Calculated properties

1. H-passivated Si(110) (one H per top-layer Si), one impact of a neutral 25 eV Ar atom, perpendicular incidence, path 1.30 Å from H lying 1.2 Å above the top and 1.31 Å from Si lying at the top itself, slab temperature 0 K, at the time of largest force on the projectile: RPBE on r2SCAN geometries (remark: not checked against measurements; one trajectory, not a mean) potential energy relative to the slab at rest and the projectile at infinity 15.41 eV
2. amorphous phase of In-Ga-Zn-O with 1:1:4 cation stoichiometry, Ga atom (bonded to 4 O; 2.94 Å from the defect) at an O vacancy (charge +2; the missing O was bonded to 1 Ga and 2 Zn; nearest metals Zn at 2.1 Å, Zn at 2.3 Å, Ga at 2.9 Å, Zn at 3.1 Å and Zn at 3.2 Å): HSE06 on r2SCAN geometries (remark: such values missed their lab check; a learned potential made the glass) ⁷¹Ga QCC (C_Q) 29.2 MHz
3. Sb/Ir(111) (single adatom, B step, triangular microfacet): DFT-PBEsol (remark: not checked against measurements) E_ads(step foot) relative to the gas-phase atom (negative = exothermic) -5.693 eV
4. niobium disilicide [P6₂22, no. 180], substitutional nickel on the niobium site, chemical-potential range limited by precipitation of the pure elements or by vacancies forming spontaneously, without other compounds as competing phases: optB86b-vdW on r2SCAN geometries (remark: not checked against measurements) defect formation energy of dissolved Ni, Nb-rich chemical potentials, bulk Ni reference 2.32 eV, defect formation energy of dissolved Ni, Si-rich chemical potentials, bulk Ni reference 0.72 eV
5. corundum (aluminium oxide), carbon–vacancy defect pair (C_O–V_O), net spin moment: 1 μB for charge -1, 0 μB for charge -2, metastable defect configuration for charge -2: DFT (r2SCAN) (remark: this method missed its lab check) (−1/−2) thermodynamic transition level above the valence band edge 4.73 eV, (−1/−2) thermodynamic transition level below the conduction band edge 2.42 eV
6. stibnite antimony(III) sulfide [Pnma, no. 62], substitutional lead on the antimony site, at the 4c position, 6 × S at ⟨d⟩ = 2.84 Å, Δμ = 0 for every species exchanged, relative to its elemental phase: rev-vdW-DF2 with HSE06 band edges (remark: not checked against measurements) midgap formation energy -0.45 eV, ground-state defect charge for EF − EV = Eg/2 -1 e
7. unmodified nickel (111), ordered monolayer of the alkyne C12H5F17 (R-C≡CH → RCC* + ½ H2, R = 1H,1H,2H,2H-perfluorodecyl), packing density 2.4 molecules/nm², 1 per supercell: r2SCAN+rVV10 on rev-vdW-DF2 geometries (remark: not checked against measurements; uncertain by about 0.2 μB) change in the ferromagnetic slab's spin magnetic moment on monolayer formation -1.2 μB per molecule
8. the reaction cyclo[C(CH3)(SiI3)CHCHCHCH]* → (MeCp)* + SiI3* on Si-terminated HfSi(210) (axes b < c < a): rev-vdW-DF2 (remark: not checked against measurements; an adsorbate has partly split) energy change of the surface reaction, each species adsorbed on its own -1.75 eV
9. CuCl + GeH₃ → Cu + GeH₃Cl (abstraction, gas phase): CCSD(T)//ωB97X-D3(BJ) (remark: the same calculation in ωB97M-V missed its lab check on transition metals' reaction enthalpies) heat of reaction ΔH at 298 K -38.9 kJ/mol
10. 4H-SiC (P63mc) with Cd on 2.78% of the Si sites (1.3×10²¹ cm⁻³), periodic array of neutral dopants, site beside 4 C (hexagonal), at the undoped r2SCAN lattice, site symmetry 3m, no spin-orbit coupling: TASK on r2SCAN geometries (remark: not checked against measurements; another form is close in energy, and other methods may prefer it; one dopant per cell can't show mixed charge states) number of free charge carriers in the host bands per impurity atom 0.00
11. amorphous phase of In-Ga-Zn-O with 1:1:2 cation stoichiometry, O atom (bonded to 3 Zn; to 1 In and 3 Zn without the defect; 2.92 Å from the defect) at interstitial H (charge -1; as H on metal; nearest metals Zn at 1.6 Å, In at 1.9 Å, Ga at 2.5 Å, Ga at 3.0 Å and Ga at 3.4 Å): LAK on r2SCAN geometries (remark: such values missed their lab check; a learned potential made the glass; usually not the lowest form at this charge; includes a lasting rearrangement of the glass) ¹⁷O quadrupole coupling constant (C_Q) 2.26 MHz
12. SiMe3(NHSiMe3) adsorbed on bare β-Si3N4(0001), 0.67 intact molecules per nm²: rev-vdW-DF2//r2SCAN+rVV10 (remark: not checked against measurements; the surface is metastable, as it has a lower form; at best metastable, as a reacted form is lower in r2SCAN+rVV10) adsorbate binding energy Eb (more negative = stronger binding) -1.86 eV
13. carbon solute at the Σ5 (210)[001] coincidence-site-lattice symmetric tilt boundary in bcc tungsten, W substitutional site, 1.1 Å off the boundary plane, 1 solute/0.90 nm²: DFT (r2SCAN) (remark: this method missed its lab check; the solute relaxes over 1 Å off that site) segregation energy relative to an interstitial site in bulk W (negative = favorable segregation) -2.73 eV
14. bilayer of GaSe-type GaInS2 (S-Ga-In-S from the bottom) on ZrS2 sliding from AbC AccA to AbC BaaB stacking, stacking listed bottom to top, anions in uppercase, layers strained to a common in-plane lattice constant: optB86b-vdW (remark: not checked against measurements; this method probably binds layers somewhat too strongly) interlayer binding energy (in AbC AccA stacking) 20.16 meV/Å², sliding barrier per unit cell out of AbC AccA stacking 19.44 meV per unit cell, ΔE/A for sliding out of AbC AccA stacking 1.650 meV/Å², sliding barrier out of AbC BaaB stacking 8.47 meV per unit cell
15. amorphous oxide of In and Zn in the atomic ratio 5:1, In atom (neighbours O at 2.01, 2.07, 2.08 and 2.13 Å; nearest metal In at 3.42 Å; 2.41 Å from the defect) at an O vacancy (charge +2; the missing O was bonded to 4 In; nearest metals In at 2.4 Å, In at 2.4 Å, In at 2.6 Å, In at 2.7 Å and In at 3.6 Å): DFT (r2SCAN) (remark: such values missed their lab check, which had only other elements; a learned potential made the glass) nuclear quadrupole interaction constant C_Q(¹¹⁵In) -256 MHz, electric field gradient asymmetry parameter 0.81
16. intermediate of the gas-phase protolysis Ru(C2H5)Cp(CO)2 + H2O2 → Ru(OOH)Cp(CO)2 + C2H6, singlet, in which the incoming O or N is bound to a CO's carbon: ωB97M-V//ωB97X-D3(BJ) (remark: not checked against measurements) enthalpy relative to the separated reactants at 298 K 18.0 kJ/mol